[DFT-PBE] 4H-carborundum, ε_biax = +1% in the (0001) plane: lattice constant a = 3.125 Å, lattice constant c = 10.11 Å, density = 3.115 g/cm³, mean distance to the nearest neighbour = 1.904 Å, shortest distance from C to its first shell of neighbours = 1.901 Å, longest distance from C to its first shell of neighbours = 1.910 Å [lab value: unstrained SiC (4H, P63mc): a = 3.08 Å (may contain about 1 at% Al, X-ray diffraction), density = 3.2 g/cm³]